compound; symmetry; case; method; volume [Å³ per atom]
Zn₃S₂Te; P3m1; +1% biaxial strain in the (0001) plane; Stillinger-Weber (force field); 23.1